Calculated properties

At the r2SCAN meta-GGA level, a perfect crystal of fcc Ir (pulled normal to (111) at 0 K with the lateral lattice held and no shear, in its smallest cell, which allows no slip, tension positive) shows a normal stress σ at a strain of 0% of 0.1 GPa, a normal stress σ at a strain of 3% of 19.2 GPa, a normal stress σ at a strain of 6% of 33.4 GPa, a normal stress σ at a strain of 9% of 43.4 GPa, a normal stress σ at a strain of 12% of 49.8 GPa and a normal stress σ at a strain of 15% of 53.0 GPa. At the r²SCAN with a full core hole level, an O atom (neighbours Ga at 1.82 Å (which has 4 O), Ga at 1.83 Å (4 O), Zn at 2.11 Å (4 O)) in In-Ga-Zn oxide (amorphous, 1:3:2 metal atomic ratio) (pristine, quenched model 2, 1 eV broadening, energies calibrated against the measured ZnO peak) (remark: not checked against measurements; a learned potential made the glass) shows an O K-edge absorption cross section at the 1st of 4 peaks of 1.07 Mb, an O K-edge absorption cross section at the 2nd of 4 peaks of 0.96 Mb, a σ_peak (O K-edge XAS, peak 3 of 4) of 0.56 Mb and an O K-edge XAS intensity at the top of peak 4 of 4 (as a cross section) of 0.38 Mb.